DFT results

crystal; space group; functional; mixing enthalpy with respect to R3̄ CaSnO₃ and R3̄ CdSnO₃ [meV atom⁻¹]
CaCdSn₂O₆; R3; PBE; -6.158